Calculations on antipolar orthorhombic Pbca Hf0.5Zr0.5O2 with a strontium cation fraction of 6.25% and a compensating oxygen-vacancy concentration of 3.12% of O sites (lattice-matched to the polar phase's (111) plane under -2% biaxial strain, own minimum-energy orientation, cation disorder from a single Hf15Zr15Sr2O62 SQS) with r2SCAN+rVV10 (remark: not checked against measurements) yield a pseudocubic short-axis length of 4.994 Å, an intermediate pseudocubic lattice constant of 5.091 Å and a longest edge of the pseudocubic cell of 5.236 Å.
With DFT-PBEsol, we obtain for diffusion of interstitial platinum in theta-aluminum oxide (path: the lowest for long-range travel along one line, charge +2) (remark: a rival form or path lies close; not checked against measurements) a lowest principal value of the elastic dipole difference, saddle point minus orientation-averaged ground state (positive = expansive) of -19.3 eV, a ΔP2 (ΔP1 ≤ ΔP2 ≤ ΔP3), principal values of the saddle-point elastic dipole minus the orientation-averaged ground-state dipole, positive = expansive of -5.2 eV and a largest principal value of the saddle-point elastic dipole tensor relative to the orientationally averaged ground-state dipole tensor (positive for lattice expansion) of 12.3 eV.